NiAl(110) with 1.1 bromine atoms per square nanometre on the terrace, etch step *Ni + *Br → NiBr(g) (the Ni is an adatom, and takes Br from the terrace), 0.92 nm² slab cell; r2SCAN+rVV10; nickel-bromine distance in the transition-state geometry, for the bond that forms 3.11 angstrom; Al-Br separation at the saddle point (bond broken in the reaction) 2.51 angstrom; r‡(Ni-Br), shorter of two cleaved bonds 2.59 angstrom; Ni–Br distance at the saddle point, longer of two bonds broken by the reaction 3.40 angstrom; lower-bound estimate of the imaginary harmonic frequency at the transition state 19 cm^-1